mono-H-terminated Si(111), one H per top-layer Si, etch step (*Si)SiH3 + HCl(g) → *SiH + SiH3Cl(g) (HCl breaking the last Si-Si back bond), 1.15 nm² cell by HSE06-D3(BJ)//r²SCAN+rVV10 (remark: not checked against measurements) -> ΔE<sub>ads</sub> before reaction (negative if bound) -0.18 eV, reaction energy ΔE = E(separated products) − E(separated reactants) -0.42 eV, reaction energy with products still adsorbed, relative to the separated reactants -0.68 eV, energy change on desorption of the gaseous product 0.26 eV